Computed values

PBE run on Au2Ga2In (P63/mmc, hexagonal), Al dopant on an In site, on 1 of 6 sublattice sites finished: substitution energy = -0.10 eV
MACE-MPA-0 (machine-learned potential) run on PtBiTe (P213), (001) surface, 13.5 Å film finished: surface energy γ = 0.36 J/m2
MACE-MPA-0 (machine-learned potential) run on HfN3Zr2 (I4/mmm, tetragonal) finished: bulk modulus B0 = 258 GPa
HSE06@PBE run on As2Ga3P(010) surface (Imm2, orthorhombic), film 11.8 angstroms in thickness finished: conduction band minimum below the vacuum level = 3.79 eV